[r²SCAN+rVV10] thorium diantimonide (ThSb2) (P4/nmm), (100) facet, film 8.7 angstroms in thickness: work function = 4.96 eV